The ligand transfer F* + SiHCl3 → Cl* + SiHFCl2, which hands Cl to a top Zn atom (originally bonded to 4 F and 1 O) on fluorinated wurtzite ZnO(10-10), with 11.9 F per nm² (1.34 nm² cell) was studied in rev-vdW-DF2//r2SCAN+rVV10 (remark: r2SCAN+rVV10 missed its lab check on barriers; a higher saddle may lie on the way; the by-product is still bonded; the saddle covers only a later part of the step; the saddle covers only part of the step; the surface is metastable, as it has a lower form), where its activation energy of the reverse reaction, measured from the adsorbed products equals 0.09 eV.